DFT results

formula & symmetry & method & remark & bulk-to-shear modulus ratio & longitudinal elastic wave velocity (v_l) [km s⁻¹] & shear-wave speed c_s [km s⁻¹] & average acoustic velocity [km s⁻¹] & Debye temp. [K] & amorphous limit of the lattice thermal conductivity [W m⁻¹ K⁻¹] \\
\hline
Ba₃Sb & #62 & r²SCAN+rVV10 & metallic, and in good metals electrons carry most of the heat & 1.63 & 2.53 & 1.47 & 1.63 & 133 & 0.23 \\